Calculated properties

MoF₆* → MoF₅* + F* on Mo(110) precovered with 14.3 Al/nm², supercell area of 1.12 nm² by harmonic transition-state theory on optB88-vdW//rev-vdW-DF2 (remark: the same calculation in rev-vdW-DF2 missed its lab check on clean surfaces' barriers; an adsorbed state may be short-lived; the saddle is mainly another motion than the bond's breaking; may be too fast, as any rise to the separated fragments isn't counted) -> log10 kf(200 °C) in s⁻¹ 9.1, log10 kf(300 °C) in s⁻¹ 9.5, log10 kf(400 °C) in s⁻¹ 9.9
reaction Zr(CH3O)(MeCp)* → Zr(MeCp)* + CH3O* on Si-terminated ZrSi2(021) (axes c < a < b) by harmonic transition-state theory on r2SCAN+rVV10//rev-vdW-DF2 (remark: the same calculation in rev-vdW-DF2 missed its lab check on barriers) -> log10 kf(200 °C) in s⁻¹ 5.8, log10 kf(300 °C) in s⁻¹ 7.1, log10 kf(400 °C) in s⁻¹ 8.0, log₁₀(k_−1/s⁻¹), reverse step, per site with θ = 1 for each reacting adsorbate, T = 300 °C 3.2
elementary step NH₃* → NH₂* + H* on CH₂CHCH₂-covered Ir(111) with 1.9 preadsorbed CH₂CHCH₂ per nm², supercell area of 1.03 nm² by harmonic transition-state theory on optB88-vdW//rev-vdW-DF2 (remark: the same calculation in rev-vdW-DF2 missed its lab check on clean surfaces' barriers) -> log10 kf(200 °C) in s⁻¹ 2.0, log10 kf(300 °C) in s⁻¹ 3.8, log10 kf(400 °C) in s⁻¹ 5.1, log₁₀(k_−1/s⁻¹), reverse step, per site with θ = 1 for each reacting adsorbate, T = 300 °C 5.9
the reaction Ni(tmeda)Cl2* + AlH2* → Ni(tmeda)Cl* + AlH2Cl* on Al-terminated NiAl(100), tmeda: tetramethylethylenediamine by harmonic transition-state theory on r2SCAN+rVV10//rev-vdW-DF2 (remark: the same calculation in rev-vdW-DF2 missed its lab check on barriers; the barrier may be too low, as DFT didn't follow the whole path; the barrier may be far too high, as the path may not begin at the reactant's lowest pose) -> log10 of the forward rate constant in s⁻¹ at 200 °C, per site at unit coverages 3.4, log10 of the forward rate constant in s⁻¹ at 300 °C, per site at unit coverages 5.2, log10 of the forward rate constant in s⁻¹ at 400 °C, per site at unit coverages 6.5, log₁₀(k_−1/s⁻¹), reverse step, per site with θ = 1 for each reacting adsorbate, T = 300 °C 4.4